With r2SCAN+rVV10, we obtain for KC₆O₃NH₂Cl₂ in P1̄ a computed monolayer energy gap of 1.49 eV. With r2SCAN with HSE06 band edges, we obtain for a hydrogen vacancy (VH) in heidornite (Na₂Ca₃B₅O₈(SO₄)₂(OH)₂Cl) a zero-phonon line (ZPL) for electron capture at q = 0 of 4.95 eV, a reorganization energy for electron capture by the q = 0 defect of 1.74 eV, a ⟨ħω⟩ (e⁻ capture, initial q = 0) of 95 meV, a lower bound to the Huang-Rhys S factor for electron capture at a centre in charge state 0 of 18.4, a classical activation energy for non-radiative electron capture by a centre of charge 0 of 1.48 eV and a luminescence band maximum for radiative capture of an electron by the defect with charge 0 of 3.21 eV.